Calculations on SrCoOSe in P6_3mc, #186 (compare: mixture) with RPBE yield a RPBE band gap of 0.67 eV.
With RPBE, we obtain for KMoO3 in Pm-3m, #221 (compare: mixture) a RPBE band gap of 0.00 eV.